| formula | space group | functional | remark | result |
|---|---|---|---|---|
| B2 MgLa | Pm-3m | r2SCAN | - | electron-phonon coupling parameter 0.629; electronic mean free path ℓ at 300 K 2.924 nm |
| cubic H2 Mo1 | Fm-3m, #225 | PBEsol | doubtful | electron-phonon coupling parameter 0.859 |